Calculated properties

## orthorhombic ordered Sn0.5Ge0.5O2 (Pmmm, No. 47), +3% uniaxial strain along [100]
HSE06 hybrid DFT results
average volume per atom: 10.8 Å^3/atom

## rhombohedral KSnP (R3m, No. 160)
DFT-LDA results
average volume per atom: 27.9 Å^3/atom

## Cd4HgS4Se (R3m)
r2SCAN meta-GGA results
average volume per atom: 26.2 Å^3/atom

## Au2TiF6 (P-31m)
DFT (PBEsol) results
average volume per atom: 13.6 Å^3/atom

## rhombohedral SiBiTe3 (R-3, No. 148)
PBEsol+D3(BJ) results
average volume per atom: 29.9 Å^3/atom

## rhombohedral LiFePb2O6 (R3, No. 146)
DFT (PBEsol) results
average volume per atom: 11.4 Å^3/atom

## hexagonal molybdenum monoarsenide (P-6m2, No. 187)
DFT (PBEsol) results
average volume per atom: 15.8 Å^3/atom

## orthorhombic ordered Sn0.125Ge0.125Si0.75 (Pmm2, No. 25), at 1 GPa
PET-OMAD-S (machine-learned potential) results
average volume per atom: 21.6 Å^3/atom